Calculated properties

the InGa2P2As (010) surface (Imm2) (film thickness 6.0 Å) was studied in PW91, where its EA equals 4.69 eV.
A freestanding sheet of In2TeSe (Pmn2_1) (number of layers: 2) was studied in LDA, where its EA equals 4.63 eV.